Computed values

compound	space group	case	theory	remark	result
orthorhombic Zn<sub>2</sub>Au<sub>2</sub>Ti (001)	No. 63	8.6 Å thick layer	vdW-DF-cx	-	theoretical bandgap energy 0.00 eV
ilmenite-type SnZnO<sub>3</sub>	-	Mn<sub>Sn</sub>, substituted fraction x = 1/8	r2SCAN	-	ΔE<sub>sub</sub> -0.58 eV
orthorhombic Ga<sub>2</sub>InSb<sub>3</sub> (010)	No. 20	9.4 Å thick layer	HSE06	doubtful: the cells may differ in a second way, such as a distortion that only some of them made, so their differences needn't come from the stated change	near-Fermi-level density of states (DOS, window half-width ≈ 0.2 eV) 0.262 states/eV per atom
Ba2Ni2Si3Ge	Pm	-	PBEsol	-	crystal density 5.729 g cm⁻³; average nearest-neighbour interatomic distance 2.593 Å; mean nearest-neighbour (NN) distance of germanium for a coordination number of 3 2.534 Å; mean nearest-neighbour (NN) distance of silicon for a coordination number of 3 2.426 Å